Simulation summary

Within LAK ΔSCF on r2SCAN geometries, a Zn atom (with a share of the trapped electrons; neighbours O at 1.94, 2.02 and 2.04 Å; nearest metal Zn at 2.69 Å; 1.44 Å from the defect) at an O vacancy with one H 3.0 Å away (charge -1; as H on metal; the missing O was bonded to 1 In and 3 Zn; the metals nearest to the vacant site are Zn at 1.4 Å, Zn at 1.5 Å, In at 2.1 Å, Zn at 2.5 Å and Zn at 3.2 Å) in amorphous indium-zinc oxide (1:3 In:Zn) (remark: not checked against measurements; a learned potential made the glass; it may ionize in a larger cell; metals trap two of the electrons, and in HSE06 such forms are almost never as stable as charge +1; without the cell's charged background, about 0.2 eV higher per unit of positive charge) is found to have a ΔBE(Zn 2p) relative to the Zn mean in the defect-free film of -0.12 eV. Within r2SCAN ΔSCF, a Zn atom (with a share of the trapped electrons; neighbours O at 1.90, 1.97 and 2.03 Å; nearest metal Ga at 2.46 Å; 1.51 Å from the defect) at an O vacancy (charge 0; the missing O was bonded to 2 Ga and 1 Zn; nearest metals Zn at 1.5 Å, Ga at 1.6 Å, Ga at 1.8 Å, Ga at 3.1 Å and Ga at 3.3 Å) in amorphous gallium-zinc oxide (2:1 Ga:Zn) (remark: not checked against measurements; a learned potential made the glass) is found to have a ΔBE(Zn 2p) relative to the Zn mean in the defect-free film of 0.05 eV. A Zn atom (with a share of the trapped electrons; neighbours O at 1.98, 2.08 and 2.16 Å; nearest metal Zn at 2.58 Å; 1.58 Å from the defect) at an O vacancy with one H 2.2 Å away (charge -1; as H on metal; the missing O was bonded to 4 Zn; the metals nearest to the vacant site are Zn at 1.6 Å, Zn at 1.6 Å, Zn at 1.9 Å, Zn at 2.3 Å and Zn at 3.4 Å) in amorphous indium-zinc oxide (1:5 In:Zn) was studied in r2SCAN ΔSCF (remark: not checked against measurements; a learned potential made the glass; it may ionize in a larger cell; metals trap two of the electrons, and in HSE06 such forms are almost never as stable as charge +1; without the cell's charged background, about 0.2 eV higher per unit of positive charge), where its ΔBE(Zn 2p) relative to the Zn mean in the defect-free film equals 0.25 eV. Within HSE06 ΔSCF on r2SCAN geometries, a Zn atom (with a share of the trapped electrons; neighbours O at 1.92, 2.00 and 2.02 Å; nearest metal Zn at 2.41 Å; 1.82 Å from the defect) at an O vacancy with one H 3.7 Å away (charge -1; as H on metal; the missing O was bonded to 1 In and 2 Zn; the metals nearest to the vacant site are Zn at 1.7 Å, In at 1.8 Å, Zn at 1.8 Å, Zn at 3.0 Å and In at 3.4 Å) in amorphous indium-zinc oxide (2:1 In:Zn) (remark: not checked against measurements; a learned potential made the glass; it may ionize in a larger cell; metals trap two of the electrons, and in HSE06 such forms are almost never as stable as charge +1; without the cell's charged background, about 0.2 eV higher per unit of positive charge) is found to have a ΔBE(Zn 2p) relative to the Zn mean in the defect-free film of -0.53 eV. Within LAK ΔSCF on r2SCAN geometries, a Zn atom (neighbours O at 1.92, 1.95 and 2.06 Å; H at 1.59 Å; nearest metal Zn at 2.82 Å; 1.59 Å from the defect) at interstitial H (charge -1; as H on metal; nearest metals Zn at 1.6 Å, Zn at 1.7 Å, Ga at 2.5 Å, Zn at 2.9 Å and Zn at 2.9 Å) in amorphous Ga-Zn oxide (Ga:Zn = 1:2) (remark: not checked against measurements; a learned potential made the glass; usually not the lowest form at this charge; includes a lasting rearrangement of the glass; without the cell's charged background, about 0.2 eV higher per unit of positive charge) is found to have a ΔBE(Zn 2p) relative to the Zn mean in the defect-free film of -0.21 eV. A metal with a share of the trapped electrons at interstitial H (charge -1; with two electrons trapped on metals) in amorphous In-Ga-Zn oxide (In:Ga:Zn = 5:1:6) was studied in HSE06 ΔSCF on r2SCAN geometries (remark: not checked against measurements; a learned potential made the glass; without the cell's charged background, about 0.2 eV higher per unit of positive charge; most sites may ionize in a larger cell; some sites aren't minima in HSE06; most sites include a lasting rearrangement of the glass; most sites are probably less stable than at charge +1), where its mean Zn 2p core-level binding-energy shift over 12 Zn sites (relative to the Zn mean in the defect-free film) equals -0.18 eV, its minimum Zn 2p core-level shift (CLS) across 12 Zn sites, referenced to the mean Zn binding energy in the defect-free film equals -0.59 eV and its shift in Zn 2p core-electron binding energy (ΔCEBE) from the Zn average of the film without defects, maximum of 12 zinc sites equals 0.33 eV. Within HSE06 ΔSCF on r2SCAN geometries, a Zn atom (with a share of the trapped electrons; neighbours O at 2.02, 2.06 and 2.14 Å; nearest metal In at 2.59 Å; 3.03 Å from the defect) at an O vacancy holding one H (charge -1; as H on metal; the missing O was bonded to 1 In, 1 Ga and 1 Zn; nearest metals Ga at 1.8 Å, Zn at 2.1 Å, In at 2.6 Å, Zn at 3.0 Å and Ga at 3.2 Å) in a-InGaZnO (In:Ga:Zn = 1:2:1) (remark: not checked against measurements; a learned potential made the glass; it may ionize in a larger cell; metals trap two of the electrons, and in HSE06 such forms are almost never as stable as charge +1; without the cell's charged background, about 0.2 eV higher per unit of positive charge) is found to have a ΔBE(Zn 2p) relative to the Zn mean in the defect-free film of -0.39 eV. A Zn atom (neighbours O at 1.89, 1.94, 1.97 and 2.05 Å; nearest metal Zn at 2.73 Å; 2.72 Å from the defect) at interstitial H (charge +1; as a hydroxyl; nearest metals Ga at 2.4 Å, In at 2.5 Å, Zn at 2.6 Å, Zn at 2.7 Å and In at 3.2 Å) in a-InGaZnO (In:Ga:Zn = 2:1:3) was studied in HSE06 ΔSCF on r2SCAN geometries (remark: not checked against measurements; a learned potential made the glass; includes a lasting rearrangement of the glass; without the cell's charged background, about 0.2 eV higher per unit of positive charge), where its ΔBE(Zn 2p) relative to the Zn mean in the defect-free film equals 0.17 eV.